First-principles data

Calculations on Ta-for-Co substitution at the coincidence-site-lattice interface of CoSi2(111) (Si-terminated) and TaN(0001) (WC-type, N-terminated) (0.86 nm² of interface per solute atom, surface cell ratio 7:12, relative rotation 10.9°, residual TaN strain -2.2% / -2.2%) with r²SCAN (remark: this method missed its lab check; an idealized interface, with no sites tried inside the TaN; may depend strongly on the coverage; a lower structure may exist; the clean interface may be only metastable; the conductor would break within itself first; the fracture surfaces are metastable) yield a Rice-Wang embrittlement energy per solute atom, signed negative for embrittlers and positive for cohesion enhancers, solute ending up on the CoSi2 fracture surface of 2.41 eV and a change in interfacial work of separation ΔW_sep per area, solute on the CoSi2 side after fracture of 0.45 J m-2.
Calculations on interstitial Ag in α-Al2O3 (R-3c) (charge 0, spin 1/2, about C3 symmetry, nucleus: O with 4 Al at 1.78 to 2.10 Å, 1.78 Å from the atom with the most spin, mean of 3 alike) with r2SCAN on HSE06 geometries (remark: this charge is never the stable one; in a test radical the isotropic part was over 25% off the all-electron value) yield an isotropic ¹⁷O hyperfine constant A_iso of -33.3 MHz and an anisotropic part b of the ¹⁷O hyperfine interaction (A∥ = a_iso + 2b) of -3.02 MHz.
With r2SCAN on HSE06 geometries, we obtain for vanadium substituting for Hf in monoclinic HfO2 (charge -1, spin 1, about C1 symmetry, nucleus: O with 3 Hf at 2.12 to 2.21 Å and 1 V at 2.18 Å, 2.18 Å from the atom with the most spin) a nuclear quadrupole coupling constant of ¹⁷O of -0.97 MHz and a site spin magnetisation (Voronoi-cell integration) of 0.015 electrons.
Calculations on heavily doped InP (F-43m) with 3.12% substitution of In by Mn ([Mn] = 6.1×10²⁰ cm⁻³) (periodic array of neutral dopants, undoped r2SCAN+rVV10 lattice, site symmetry -43m, no SOC) with LAK on r2SCAN geometries (remark: the same calculation in HSE06 missed its lab check) yield an optical band gap widening of 0.126 eV.
Calculations on a surface O atom (bonded to Si, and to Sb of the adsorbate; 0.4 Å below the adsorbate-free surface's top heavy atom) beside the adsorbed product of the step O-H* + SbBr3 → O-SbBr2* + HBr on α-cristobalite SiO2(101) surface with 4.9 single silanol groups per nm² (areal coverage of 0.61 per square nanometer) with r2SCAN on r2SCAN+rVV10 geometries (remark: the product may have lower forms; less sure, as electrons probably drifted into a level that the hole pulls down) yield a final-state Bader charge of O, including the core-hole charge of -0.86 e.
With CCSD(T)//ωB97X-D3(BJ), we obtain for the gas-phase reaction GaH(C2H5)2 + H2 → GaH2(C2H5) + C2H6 (remark: the same calculation in ωB97M-V missed its lab check on activation energies; its basis overbinds saddles with such heavy atoms, so the barrier is probably too low) an activation enthalpy at 298 K relative to the separated reactants on the singlet surface of 126.6 kJ/mol.
With ωB97X-D3(BJ), we obtain for an intermediate in the gas-phase ligand metathesis W(CH3)3F3 + Al(CH3)3 → W(CH3)4F2 + Al(CH3)2F (S = 0, new bonds formed and old bonds not yet broken) an Al–F distance (bond formed in the reaction) of 1.76 Å and an Al-F MBO (bond formed on reaction) of 0.66.
Calculations on Sn on Ga's site with added H near the interface of amorphous Al2O3 on β-Ga2O3(-201) (0.5 Å into β-Ga2O3 from interface 1) with HISS (remark: one site in one model; shallow levels aren't counted; includes a wider rearrangement of the stack) yield a preferred charge state for Fermi level at VBM (β-Ga2O3) of 2 e and a stable defect charge with Fermi energy at the conduction band bottom of β-Ga2O3 of 0.00 e.
With HSE06+rVV10 on r2SCAN+rVV10 geometries, we obtain for single Ga atom on free-standing monolayer 1H-MoTe2 with a single Mo vacancy (remark: not checked against measurements; a trap on the path costs more to leave; the highest hop lies on one face, not in the crossing; assumes that the spin changes freely; leaving the opening costs more) a through-plane migration barrier across the sheet from the landing site of 0.30 eV.
With PBEsol ΔSCF on r2SCAN+rVV10 geometries, we obtain for a surface Si atom (bonded to 3 N, and to Cl of the adsorbate; 0.3 Å below the adsorbate-free surface's top heavy atom) beside reacted SiHCl3 (split into Cl2HSi (on N and Si) and Cl (on Si)) on bare β-Si3N4(0001) (coverage 0.67 per nm²) (remark: its lab check passed, but had no case like this; the surface is metastable, as it has a lower form; other products may be lower) a Si 2p3/2 core-level binding energy (CLBE, from the surface's pre-adsorption vacuum level, aligned to one measured peak) of 107.20 eV and a Si 2p3/2 core-level shift with respect to the substrate line of 0.48 eV.
With r2SCAN on HSE06 geometries, we obtain for substitutional vanadium in cubic C (Fd-3m) (charge 0, spin 1/2, about D2d symmetry, nucleus: V with 12 C at 1.81 to 2.58 Å, part of the defect and with the most spin) a site spin magnetisation (Voronoi-cell integration) of 0.871 electrons.
Calculations on the complex formed by C substituting for As and a Ga antisite on the As site in zinc-blende GaAs (charge 0, spin 1/2, about Cs symmetry, nucleus: Ga with 4 As at 2.45 to 2.48 Å, 6.04 Å from the atom with the most spin, mean of 2 alike) with PBEsol on HSE06 geometries (remark: probably depends on the cell's size) yield a site spin magnetisation (Voronoi-cell integration) of 0.012 electrons.